| Crystal | Space group | Theory | Result |
|---|---|---|---|
| B2 Nb4 P1 Sn1 | P-6m2, #187 | DFT (r2SCAN) | mean interband ε2 from 800 to 2500 nm 25 |
| ZnPd2PtO6 | Cmmm | DFT (r2SCAN) | states at the Fermi level 0.067 per eV per atom |